Simulation summary

* AlCuV [P4/nmm]: r2SCAN nearest neighbours (V–V) 2.43 Å, nearest neighbours (Cu–Al) 2.54 Å
* La8SbAs3Te4 [R-3m]: r2SCAN+rVV10 states at Fermi level with spin-orbit coupling 0.41 per eV per atom
* CScSnTi [P-3m1]: r2SCAN interband ε2 (3 eV) 14, interband ε2 (5 eV) 11
* Si2V3 [P4/mbm]: r2SCAN unscreened plasma energy of free electrons 2.65 eV, least unscreened plasma energy over polarisations 2.60 eV, lowest plasmon 20.83 eV, sunlight absorbed by an opaque piece 44 %, daylight through a 10 nm film 23 %, width of hyperbolic range 0.00 eV
* MgO10P2Sn2 [Fdd2]: r2SCAN mean Bader charge (Mg) 1.78 e, mean Bader charge (Sn) 2.67 e, mean Bader charge (P) 3.89 e, mean Bader charge (O) -1.49 e
* Cu3Ta4 [P6/mmm]: r2SCAN interband ε2 (3 eV) 15, interband ε2 (5 eV) 10
* Hf2CoIr [Fm-3m]: r2SCAN permittivity at 633 nm (ε1) 9.5, permittivity at 633 nm (ε2) 27
* AgAl6Ba2Pd [R-3m]: r2SCAN unscreened plasma energy of free electrons 3.12 eV, least unscreened plasma energy over polarisations 3.04 eV, lowest plasmon 11.34 eV, sunlight absorbed by an opaque piece 43 %, daylight through a 10 nm film 20 %, width of hyperbolic range 0.00 eV
* Bi5IO7 [C2/m]: r2SCAN shifted to the HSE06 gap + SOC refractive index at long wavelengths 2.43, electronic permittivity 5.90, refractive index at 589 nm 2.57, birefringence at long wavelengths 0.133, birefringence at 589 nm 0.172, Abbe number 13
* NaV3O6 [P-1]: r2SCAN+U mean Bader charge (Na) 0.88 e, mean Bader charge (V) 2.12 e, mean Bader charge (O) -1.20 e
* Pt2MnGa [I4/mmm]: r2SCAN net magnetic moment 1.09 μB/atom
* K2SiO2S [P-1]: r2SCAN formation energy -2.12 eV/atom